Simulation summary

BeP2 (space group P2_1/c), (100) surface plane, 7.9 Å film; HSE12s; calculated bandgap 1.79 eV
ordered In0.5Ga0.5Se (space group P3m1), free-standing 2D crystal, 1 layer; HSE06@PBE; calculated bandgap 2.32 eV
Mo5Ir4Rh (space group P4/mmm), (110) surface plane, 3.9 Å film; hybrid DFT (HSE06); calculated bandgap 0.00 eV
Sc6Al2O (space group Fm-3m), (111) surface, 10.1 Å film; hybrid DFT (HSE06); calculated bandgap 0.00 eV